First-principles data

Calculations on SiH3(NMe2) adsorbed on dried amorphous SiO2, with strained, exposed Si and 1.4 free OH per nm² (coverage 0.69 per nm², reacted: split into SiC2H8N (on O) and H (on Si), 1 Si-H bond opened) with r2SCAN+rVV10 (remark: this method missed its lab check; one small patch, and a learned potential made the glass; the surface is metastable, as it has a lower form; other products may be lower) yield an E_ads for reactive adsorption from the gas phase (negative if exothermic) of -3.32 eV.